Simulation summary

DFT (r2SCAN) run on Cr₂GeC MAX phase finished: heat of formation = -0.04 eV per atom